First-principles data

Na2BiH (I4mm)
functional: DFT-PBEsol
volume: 27.0 Å³/atom

Sr2LuPO6 (Fm-3m)
functional: DFT-r2SCAN
density: 6.750 g/cm³
mean distance to the nearest neighbour: 1.976 Å
lattice constant a: 7.773 Å
mean distance from the P site to its 6 nearest neighbours: 1.726 Å

CuAu2Zn3 (P4/mmm)
functional: DFT-HSE06
formation energy: -0.21 eV/atom

KTlS (P3m1)
functional: DFT-r2SCAN
lowest optical phonon at the zone centre (negative if imaginary): 84.56 cm⁻¹
mean electronic relative permittivity: 5.082
long-wavelength refractive index (mean over directions): 2.254
birefringence (extraordinary less ordinary index): -0.260